hexagonal RhCu (space group P6̄m2, No. 187) by PET-OMat-S (machine-learned potential) => elastic constant C44 49.40 GPa, Poisson's ratio (Hill average) 0.333, longitudinal speed of sound in a polycrystal 5.147 km/s, transverse speed of sound in a polycrystal 2.575 km/s, elastic Debye temperature 363.8 K